Task: estimate the BEEF-vdW result for TiTaRuCo3 (space group R3m).
Answer: computed bandgap energy 0.00 eV

Q: What does DFT-HSE06 give for AuSn4Sb (space group R-3m, No. 166)?
A: The computed bandgap energy is 0.00 eV.

Task: estimate the HISS result for Sc4Hf2TlIn (space group P4/mmm, No. 123) (superlattice, 2/2 stacking).
Answer: computed bandgap energy 0.00 eV

Q: What does HISS give for an atomically thin sheet of CrSCl (two monolayers stacked with a 180° twist, chlorine above chlorine)?
A: The computed bandgap energy is 2.82 eV.

Task: estimate the DFT-HSE06 result for Fe3Pd4Ni (space group I4/mmm, No. 139).
Answer: computed bandgap energy 0.00 eV

Task: estimate the DFT-r2SCAN result for CdZn2SeTe2 (space group C222, No. 21).
Answer: computed bandgap energy 0.40 eV

Task: estimate the HSE12 result for TiNiPt2AlGa (space group Pmm2, No. 25) (superlattice, 2/2 stacking).
Answer: computed bandgap energy 0.00 eV

Task: estimate the DFT-r2SCAN result for SrInBi2 (space group P4/mmm).
Answer: computed bandgap energy 0.00 eV

Task: estimate the DFT-HSE06 result for TiCoB3 (space group Cmcm, No. 63).
Answer: computed bandgap energy 0.00 eV

Q: What does HSEsol give for Rb2Zn2AsP (space group P-3m1) (2 + 2 superlattice)?
A: The computed bandgap energy is 1.09 eV.

Task: estimate the HISS result for Y2RuZnC (space group P4/mmm).
Answer: computed bandgap energy 0.00 eV

Task: estimate the M06-SX result for CdPbAsP (space group I212121) (1 + 1 superlattice).
Answer: computed bandgap energy 0.00 eV